DFT results

* ordered MnFe2Ge0.5Si0.5 [R-3m]: DFT-r2SCAN V_zz at the Mn nucleus 0.78 ×10²¹ V/m², EFG asymmetry (Mn) 0.64, unsigned quadrupole coupling constant (QCC) of Mn 6.24 MHz, highest nuclear quadrupole resonance frequency of manganese 1.75 MHz, V_zz at the Ge nucleus -1.07 ×10²¹ V/m², EFG asymmetry (Ge) 0.99
* CaClLiO [P63mc]: DFT-r2SCAN V_zz at the Cl nucleus 0.73 ×10²¹ V/m², EFG asymmetry (Cl) 0.00, unsigned quadrupole coupling constant (QCC) of Cl 1.43 MHz, highest nuclear quadrupole resonance frequency of chlorine 0.717 MHz
* Cs3EuO6Sb2 [P-3m1]: DFT-r2SCAN V_zz at the Sb nucleus -27.6 ×10²¹ V/m², EFG asymmetry (Sb) 0.00, unsigned quadrupole coupling constant (QCC) of Sb 362 MHz, highest nuclear quadrupole resonance frequency of antimony 109 MHz, V_zz at the O nucleus 8.34 ×10²¹ V/m², EFG asymmetry (O) 0.06
* GeIrLa4 [P21/m]: DFT-r2SCAN V_zz at the Ge nucleus -4.85 ×10²¹ V/m², EFG asymmetry (Ge) 0.15, unsigned quadrupole coupling constant (QCC) of Ge 23.0 MHz, highest nuclear quadrupole resonance frequency of germanium 3.82 MHz
* Au2Mg3Zn2 [Cmmm]: DFT-r2SCAN V_zz at the Zn nucleus 6.90 ×10²¹ V/m², EFG asymmetry (Zn) 0.01, unsigned quadrupole coupling constant (QCC) of Zn 20.4 MHz, highest nuclear quadrupole resonance frequency of zinc 6.11 MHz
* Mg2Ag5Sn [I4/mmm]: DFT-r2SCAN V_zz at the Mg nucleus 0.47 ×10²¹ V/m², EFG asymmetry (Mg) 0.02, unsigned quadrupole coupling constant (QCC) of Mg 2.27 MHz, highest nuclear quadrupole resonance frequency of magnesium 0.680 MHz, V_zz at the Sn nucleus 6.22 ×10²¹ V/m², EFG asymmetry (Sn) 0.00
* Ag5Al2Au12 [Immm]: DFT-r2SCAN V_zz at the Al nucleus -0.02 ×10²¹ V/m²
* RbTl(SeH)2 [I4/m]: r²SCAN+rVV10 V_zz at the Rb nucleus -0.64 ×10²¹ V/m², EFG asymmetry (Rb) 0.00, unsigned quadrupole coupling constant (QCC) of Rb 2.06 MHz, highest nuclear quadrupole resonance frequency of rubidium 1.03 MHz, V_zz at the Tl nucleus -1.49 ×10²¹ V/m², EFG asymmetry (Tl) 0.00
* Au5Pd6Sb [Immm]: DFT-r2SCAN V_zz at the Sb nucleus -9.77 ×10²¹ V/m², EFG asymmetry (Sb) 0.58, unsigned quadrupole coupling constant (QCC) of Sb 128 MHz, highest nuclear quadrupole resonance frequency of antimony 36.4 MHz
* Rb4SrBr6 [R-3c]: r²SCAN+rVV10 V_zz at the Sr nucleus -0.148 ×10²¹ V/m², EFG asymmetry (Sr) 0.00, unsigned quadrupole coupling constant (QCC) of Sr 1.09 MHz, highest nuclear quadrupole resonance frequency of strontium 0.182 MHz, V_zz at the Br nucleus 2.34 ×10²¹ V/m², EFG asymmetry (Br) 0.99
* Ge2La6N [P21/c]: DFT-r2SCAN V_zz at the Ge nucleus -4.71 ×10²¹ V/m², EFG asymmetry (Ge) 0.84, unsigned quadrupole coupling constant (QCC) of Ge 22.3 MHz, highest nuclear quadrupole resonance frequency of germanium 3.50 MHz, V_zz at the N nucleus 0.47 ×10²¹ V/m², EFG asymmetry (N) 0.61
* CaCl6K2Tl [P21/c]: r²SCAN+rVV10 V_zz at the Ca nucleus 0.39 ×10²¹ V/m², EFG asymmetry (Ca) 0.22, unsigned quadrupole coupling constant (QCC) of Ca 0.380 MHz, highest nuclear quadrupole resonance frequency of calcium 0.081 MHz
* perovskite-type BRh3Sc: DFT-r2SCAN V_zz at the Sc nucleus 0.00 ×10²¹ V/m², V_zz at the Rh nucleus -3.75 ×10²¹ V/m², EFG asymmetry (Rh) 0.00, V_zz at the B nucleus 0.00 ×10²¹ V/m²
* Ca3Cu8Sn4 [P63mc]: DFT-r2SCAN V_zz at the Ca nucleus -1.25 ×10²¹ V/m², EFG asymmetry (Ca) 0.49, unsigned quadrupole coupling constant (QCC) of Ca 1.23 MHz, highest nuclear quadrupole resonance frequency of calcium 0.257 MHz
* Sc4AuGeO [Cmcm]: DFT-r2SCAN V_zz at the Ge nucleus -4.36 ×10²¹ V/m², EFG asymmetry (Ge) 0.08, unsigned quadrupole coupling constant (QCC) of Ge 20.6 MHz, highest nuclear quadrupole resonance frequency of germanium 3.44 MHz, V_zz at the O nucleus 3.43 ×10²¹ V/m², EFG asymmetry (O) 0.01
* BaO10U4 [I4/mmm]: r²SCAN+U V_zz at the Ba nucleus -24.2 ×10²¹ V/m², EFG asymmetry (Ba) 0.01, unsigned quadrupole coupling constant (QCC) of Ba 138 MHz, highest nuclear quadrupole resonance frequency of barium 68.9 MHz
* NSr4Tl2 [I41/amd]: DFT-r2SCAN V_zz at the Tl nucleus -15.2 ×10²¹ V/m², EFG asymmetry (Tl) 0.18, V_zz at the N nucleus -0.64 ×10²¹ V/m², EFG asymmetry (N) 0.00, unsigned quadrupole coupling constant (QCC) of N 0.318 MHz, highest nuclear quadrupole resonance frequency of nitrogen 0.239 MHz
* F6KNb [P42/mcm]: DFT-r2SCAN V_zz at the K nucleus 0.67 ×10²¹ V/m², EFG asymmetry (K) 0.00, unsigned quadrupole coupling constant (QCC) of K 0.975 MHz, highest nuclear quadrupole resonance frequency of potassium 0.488 MHz, V_zz at the Nb nucleus -1.62 ×10²¹ V/m², EFG asymmetry (Nb) 0.66
* PbFeGe3O7(OH)2·H2O [P21/m]: r²SCAN+U V_zz at the Pb nucleus 9.23 ×10²¹ V/m², EFG asymmetry (Pb) 0.27, V_zz at the Fe nucleus 13.8 ×10²¹ V/m², EFG asymmetry (Fe) 0.39
* K2Nd(NO3)5·2H2O [Fdd2]: DFT-r2SCAN V_zz at the K nucleus 0.97 ×10²¹ V/m², EFG asymmetry (K) 0.63, unsigned quadrupole coupling constant (QCC) of K 1.41 MHz, highest nuclear quadrupole resonance frequency of potassium 0.750 MHz
* AuCaGa [Pnma]: DFT-r2SCAN V_zz at the Ca nucleus 0.80 ×10²¹ V/m², EFG asymmetry (Ca) 0.49, unsigned quadrupole coupling constant (QCC) of Ca 0.789 MHz, highest nuclear quadrupole resonance frequency of calcium 0.165 MHz, V_zz at the Ga nucleus 6.02 ×10²¹ V/m², EFG asymmetry (Ga) 0.07
* BaF8FeSn2 [P-1]: r²SCAN+U V_zz at the Ba nucleus 17.7 ×10²¹ V/m², EFG asymmetry (Ba) 0.77, unsigned quadrupole coupling constant (QCC) of Ba 101 MHz, highest nuclear quadrupole resonance frequency of barium 55.4 MHz, V_zz at the Fe nucleus 13.5 ×10²¹ V/m², EFG asymmetry (Fe) 0.33
* MnAsO4 [Cmmm]: r²SCAN+U V_zz at the Mn nucleus -1.47 ×10²¹ V/m², EFG asymmetry (Mn) 0.15, unsigned quadrupole coupling constant (QCC) of Mn 11.7 MHz, highest nuclear quadrupole resonance frequency of manganese 3.51 MHz, V_zz at the As nucleus -3.86 ×10²¹ V/m², EFG asymmetry (As) 0.17
* Ir5PZr [P4/mmm]: DFT-r2SCAN V_zz at the Zr nucleus -1.86 ×10²¹ V/m², EFG asymmetry (Zr) 0.00, unsigned quadrupole coupling constant (QCC) of Zr 7.93 MHz, highest nuclear quadrupole resonance frequency of zirconium 2.38 MHz, V_zz at the P nucleus 1.92 ×10²¹ V/m², EFG asymmetry (P) 0.00